First-principles data

Crystal & Symmetry & System & Method & Remark & Result \\
\hline
orthorhombic Zn₅Rh₂La & Immm & - & HSE06 hybrid DFT & - & density of states within about 0.4 eV of the Fermi level 0.375 states/eV per atom \\
triclinic Rh₃Ir₂ & P-1 & neutral iridium vacancy (V_Ir) (next to 5 Ir and 7 Rh), 30 atoms per supercell & HSE06 hybrid DFT & - & density of states within about 0.4 eV of the Fermi level 0.838 states/eV per atom \\
orthorhombic Sn₇CdO₈ & Pmm2 & - & r2SCAN-L & - & density of states within about 0.4 eV of the Fermi level 0.101 states/eV per atom \\
Ta2Pd9Zn & P4/mmm & neutral Zn-on-Pd antisite (site 2 of 4), 24-atom cell & DFT (PBEsol) & - & density of states within about 0.4 eV of the Fermi level 0.538 states/eV per atom \\
cubic Ir₃W & Pm-3m & neutral iridium vacancy (V_Ir), 32 atoms per supercell & DFT (PBEsol) & - & density of states within about 0.4 eV of the Fermi level 0.693 states/eV per atom \\
tetragonal VTi₂CN₂ & I4mm & phosphorus on the carbon site (P_C), 1 of 5 replaced & DFT-LDA & - & density of states within about 0.4 eV of the Fermi level 0.519 states/eV per atom \\
Mg4Ag3Ga & P4/mmm & - & r2SCAN meta-GGA & doubtful & density of states within about 0.4 eV of the Fermi level 0.272 states/eV per atom \\
Sc3Zn2In & P4/mmm & Nb substituting for Sc (8-fold site), 1 in 12 & r2SCAN meta-GGA & - & density of states within about 0.4 eV of the Fermi level 0.631 states/eV per atom \\
UPtAl & P-62m & Sn substituting for Al, 1 in 9 & DFT (PBEsol) & - & density of states within about 0.4 eV of the Fermi level 1.858 states/eV per atom; spin polarisation near the Fermi level 67.04 %; net spin moment of the cell 18.51 μB; largest spin moment on one atom 1.831 μB \\
triclinic Zr₅Hf₃N₈ & P-1 & sulfur on the nitrogen site (S_N) (site 2 of 4), 1 of 16 replaced & HISS & - & density of states within about 0.4 eV of the Fermi level 0.240 states/eV per atom \\
orthorhombic PdPtMg₂ & Cmmm & neutral magnesium vacancy (V_Mg), 32 atoms per supercell & TASK & - & density of states within about 0.4 eV of the Fermi level 0.212 states/eV per atom \\
Sc4RhPt2Pd & R-3m & Zn substituting for Pt, 1 in 8 & DFT (PBEsol) & - & density of states within about 0.4 eV of the Fermi level 0.603 states/eV per atom \\